HSE06 ΔSCF on r2SCAN geometries run on indium gallium oxide (amorphous, 2 In per 1 Ga), In atom (with a share of the trapped electrons; neighbours O at 2.15, 2.22, 2.23 and 2.55 Å; nearest metal In at 3.05 Å; 1.82 Å from the defect) at an O vacancy with one H 4.3 Å away (charge -1; as H on metal; the missing O was bonded to 2 In and 1 Ga; the metals nearest to the vacant site are In at 1.8 Å, In at 2.0 Å, In at 2.2 Å, In at 2.3 Å and In at 3.8 Å) (remark: not checked against measurements; a learned potential made the glass; it may ionize in a larger cell; metals trap two of the electrons, and in HSE06 such forms are almost never as stable as charge +1; without the cell's charged background, about 0.2 eV higher per unit of positive charge) finished: EB(In 3d) − ⟨EB(In 3d, defect-free film)⟩ = -0.23 eV
RPBE on rescaled r2SCAN geometries run on ditungsten nitride (space group I4₁/amd), freestanding (101) thin film (t = 0.38 nm), 6 atomic layers, both faces W-terminated and cut 0.94 Å above the next N/W layer (remark: not checked against measurements) finished: energy per atom relative to the bulk crystal at 0 K = 1.159 eV atom⁻¹, energy relative to bulk, normalised to the nominal surface area (T = 0 K) = 2.85 J/m²
HISS + transition-state theory with r2SCAN prefactors run on interstitial H in amorphous In-Mg oxide (In:Mg = 5:1), 145-atom sample no. 6 (remark: a learned potential made the glass; the activation energy is too high, to judge by measurements on In-Ga-Zn oxides) finished: activation energy of the defect's diffusivity at charge +1, 100 to 400 °C = 1.49 eV, log₁₀(D₀ / cm² s⁻¹) for charge state +1, 100–400 °C = -1.4
r2SCAN+rVV10 run on 5-atom Sn cluster on single-layer hexagonal BN, lowest form found, unreacted with the surface (remark: this method missed its lab check) finished: energy per atom to break the cluster up completely into isolated adatoms on the surface = 2.04 eV, ΔE for detaching one adatom to infinite separation on the surface = 2.54 eV, energy released per atom on forming the adsorbed cluster from free gas-phase atoms (positive if exothermic) = 2.59 eV, dissociation energy into adsorbed 3-atom and 2-atom clusters = 3.88 eV
GGA-PBEsol run on α-cristobalite SiO2(101) with 4.9 single silanols per nm², band of the Si-O stretch of OH bonded to Si (one mode per cell) at the reacting site after the step O-MoCl4* + H2S → O-MoCl3(SH)* + HCl (earlier: MoCl5 binds at O-H and loses Cl as HCl), 1.6 nm² cell (remark: such values missed their lab check in r2SCAN+rVV10; the product may have lower forms) finished: harmonic vibrational wavenumber ν̃ = 890 1/cm
r2SCAN molecular dynamics run on initially bare Al(111), then modified (added Br: 10.9 per nm²), recoil ejection of AlBr2 from the surface, kick along the outward normal to the group AlBr2 as a whole, which has 2 Al-Br bonds to the surface and whose Al lies 2.06 Å below the highest atom, 0.83 nm² cell at 0 K, one trajectory after a recoil of 1.834 eV (remark: may be off, as the trajectory didn't conserve energy well) finished: increase in potential energy at t = 39.03 fs = 0.34 eV, increase in potential energy at t = 89.67 fs = 0.65 eV, increase in potential energy at t = 179.27 fs = 0.69 eV, increase in potential energy at t = 522.1 fs = 0.91 eV, increase in potential energy at t = 1133.74 fs = 1.00 eV, increase in potential energy at t = 1285.68 fs = 1.17 eV
HSE06 on r2SCAN+rVV10 geometries run on wurtzite AlN alloyed with Hf at 2.08% of the metal sites and C at 2.08% of the non-metal sites, stress-free, one quasi-random Al47HfCN47 cell, lowest unconstrained path found for polarization reversal in 48 formula units finished: computed bandgap energy (at the transition state) = 4.84 eV
r2SCAN meta-GGA run on MgAl2O4 (space group Fd-3m), cleavage on the (100) plane, spinel structure, cut between atomic planes 0.90 Å apart, with O outermost on one side and Mg on the other finished: normal traction Tn at rigid opening δ = 0.15 Å = 21.6 GPa, normal traction Tn at rigid opening δ = 0.3 Å = 30.6 GPa, normal traction Tn at rigid opening δ = 0.45 Å = 33.1 GPa, normal traction Tn at rigid opening δ = 0.6 Å = 32.4 GPa, normal traction Tn at rigid opening δ = 0.8 Å = 29.2 GPa, normal traction Tn at rigid opening δ = 1.05 Å = 24.7 GPa
transition-state theory on RPBE run on isolated Cr adatom on θ-TaN (0001) whose next N sites are all taken by NH (remark: the same calculation in r2SCAN+rVV10 missed its lab check on barriers; the saddle is unconfirmed; an idealized termination; the prefactor is assumed, and may be tenfold off) finished: hopping rate per path in the easiest direction at 25 °C = 4.2e-07 s⁻¹, hopping rate per path in the easiest direction at 100 °C = 0.0038 s⁻¹, hopping rate per path in the easiest direction at 250 °C = 130 s⁻¹, hopping rate per path in the easiest direction at 400 °C = 45000 s⁻¹
CCSD(T)//ωB97X-D3(BJ) run on the gas-phase ion-pair formation e⁻ + AlBr3(thf) → AlBr2(thf)⁺ + Br⁻ + e⁻, thf: tetrahydrofuran (remark: not checked against measurements) finished: thermodynamic energy threshold E_thr at 0 K = 6.91 eV
DD-PBE0 on HSE06 geometries run on wurtzite gallium nitride, Mg–Fe defect pair (Mg_Ga–Fe_Ga), charge -1, spin 5/2, about Cs symmetry, nucleus: Mg with 4 N at 2.03 to 2.05 Å, part of the defect, 3.16 Å from the atom with the most spin (remark: the isotropic part lacks core polarization) finished: isotropic hyperfine constant a(²⁵Mg) = -0.38 MHz, anisotropic ²⁵Mg hyperfine coupling constant b (A∥ = a + 2b) = -0.16 MHz
RPBE on rescaled rev-vdW-DF2 geometries run on Mg in place of one Zr atom 1.1 Å below the Si-terminated ZrSi2(021) surface, axes c < a < b (remark: the same calculation in rev-vdW-DF2 missed its lab check on pure metals) finished: Mg_Zr defect formation energy with chemical potentials from solid Mg and solid Zr = 2.16 eV, ΔE_seg (this site minus the equivalent site at 4.6 Å depth) = -0.82 eV
r2SCAN meta-GGA run on amorphous In-Ga-Zn-O (In:Ga:Zn = 1:2:1), O atom (bonded to 1 In and 2 Ga; 3.58 Å from the defect) at interstitial H (charge -1; as H on metal; nearest metals Ga at 1.6 Å, Ga at 2.7 Å, Zn at 2.7 Å, Zn at 3.0 Å and Zn at 3.3 Å) (remark: not checked against measurements; a learned potential made the glass; usually not the lowest form at this charge; without the cell's charged background, about 0.2 eV higher per unit of positive charge; with the core hole its sign may differ) finished: O 1s binding energy shift without final-state effects, relative to the O average in the defect-free film = -0.59 eV, O 1s binding energy shift in the initial-state approximation, relative to the same atom without the defect = -0.42 eV
r2SCAN ΔSCF on HSE06 geometries run on Si3N4 on the polar faces of Al0.25Ga0.75N, Si atom (bonded to 3 N at 1.72 to 1.82 Å; 1.7 Å from the defect's centre; 0.8 Å into the amorphous Si3N4 from the interface at the N face (000-1) of Al0.25Ga0.75N) at an N vacancy (charge +1; 0.8 Å into the Al0.25Ga0.75N from the interface at the N face (000-1) of Al0.25Ga0.75N) in a stack (remark: atoms' shifts narrowly missed their lab check; one small model of the interface; the frozen core made Si's shifts 12% too large in test molecules) finished: defect-induced shift in the Si 2p binding energy of the same atom = 0.06 eV
PBEsol ΔSCF on r2SCAN+rVV10 geometries run on aminated m-HfO₂(001) with 3.8 bridging NH₂/nm² and 3.8 bridging OH/nm², O atom (in C5HF6O2; bonded to C; accepting an H bond from O) of reacted hexafluoroacetylacetone (enol) (split into C5HF6O2 (on Hf) and H (on O)), coverage 0.95 per nm² (remark: not checked against measurements; the surface is metastable, as it has a lower form; other products may be lower) finished: O 1s binding energy shift with respect to O bonded to C in Hhfac vapor = -2.63 eV
RPBE run on zirconium trialuminide (space group I4/mmm), D023 structure, in shear on (001) along [110], other stresses relaxed (remark: not checked against measurements) finished: γ_eng at τ_peak = 19 %
r2SCAN molecular dynamics run on reconstructed OH-terminated a-Al₂O₃ surface, recoil ejection of Al from the surface, kick along the outward normal to the Al atom, which has 4 Al-O bonds to the surface and lies 3.04 Å below the highest atom, 1.11 nm² cell at 0 K, one trajectory after a recoil of 20.33 eV (remark: a learned potential made the glass) finished: kinetic energy of Al along the surface normal at t = 42.95 fs = 3.83 eV, kinetic energy of Al along the surface normal at t = 53.45 fs = 2.85 eV, kinetic energy of Al along the surface normal at t = 64.81 fs = 2.21 eV, kinetic energy of Al along the surface normal at t = 78.26 fs = 1.84 eV
rev-vdW-DF2 run on Al(hfac)I adsorbed on Al/Cu-terminated θ-CuAl2(101), hfac: hexafluoroacetylacetonate finished: net atoms-in-molecules (AIM) charge of the adsorbate = -1.19 e, ΔWF on adsorption, 1.88 nm² per adsorbate = 0.40 eV, upper end of the adsorbate's harmonic vibrational spectrum = 3102 1/cm
RPBE run on C diffusion in bulk Ru (remark: the same calculation in r2SCAN missed its lab check) finished: relative stability of substitutional C (energy above the lowest-energy C state there) = 1.84 eV, excess energy of C on an interstitial site over the most favorable C configuration there = 0.00 eV
r2SCAN with semicore states run on indium gallium oxide (amorphous, 1 In per 5 Ga), O atom (bonded to 2 In and 2 Ga at 1.96 to 2.31 Å), defect-free, quenched sample 7 (remark: such values missed their lab check; a learned potential made the glass) finished: ¹⁷O quadrupolar coupling constant C_Q = 3.26 MHz
LAK on r2SCAN geometries run on indium gallium oxide (amorphous, 1 In per 2 Ga), O atom (bonded to 1 In and 3 Ga; 2.89 Å from the defect) at an O vacancy (charge 0; the missing O was bonded to 3 Ga; nearest metals Ga at 1.5 Å, Ga at 1.5 Å, Ga at 2.4 Å, Ga at 3.0 Å and Ga at 3.0 Å) (remark: such values missed their lab check; a learned potential made the glass) finished: ¹⁷O quadrupolar coupling constant C_Q = 3.64 MHz
r2SCAN on r2SCAN+rVV10 geometries run on hydroxylated wurtzite ZnO(0001) (5.6 bridging OH/nm²), surface O atom (bonded to H and 2 Zn; accepting an H bond from O; 0.2 Å above the adsorbate-free surface's top heavy atom) beside intact adsorbed ClF3, coverage 0.92 per nm² (remark: the slab has an unscreened polarization field; partly dissociated, with a bond stretched by over 18%; at best metastable, as a reacted form is lower; a bond of the surface opens) finished: initial-state Bader charge of O (no core hole) = -1.27 e, Bader charge of O with the core hole (hole charge included) = -0.85 e
r2SCAN ΔSCF on r2SCAN+rVV10 geometries run on Mo(110), with half a layer of O in threefold hollows (2×1), surface Mo atom (bonded to 2 O and 10 Mo, and to C of the adsorbate; 1.1 Å below the adsorbate-free surface's top heavy atom) beside the adsorbed product of the step InMe3 → InMe2* + Me*, coverage 0.89 per nm² (remark: its lab check passed, but had no case like this; the product may have lower forms) finished: Mo 3d5/2 core-level binding energy relative to EF (calibrated against one experimental peak) = 228.36 eV, XPS chemical shift of Mo 3d5/2 from the substrate component = 0.46 eV, initial-state component of the Mo 3d5/2 binding energy shift with respect to the substrate line = 0.57 eV, final-state term of ΔEB(Mo 3d5/2) relative to the substrate peak = -0.11 eV
transition-state theory with Eckart tunneling on r2SCAN-D4//ωB97X-D3(BJ) run on the gas-phase abstraction Co(Me-amd)2 + H → Co(CH3NC(CH2)NCH3)(Me-amd) + H2, Me-amd: N,N'-dimethylacetamidinate (remark: not checked against measurements) finished: log10 rate constant (cm3 molecule-1 s-1, 100 °C, high-P limit) = -11.3, log10 rate constant (cm3 molecule-1 s-1, 200 °C, high-P limit) = -11.2, log10 rate constant (cm3 molecule-1 s-1, 300 °C, high-P limit) = -11.0, log10 rate constant (cm3 molecule-1 s-1, 400 °C, high-P limit) = -10.9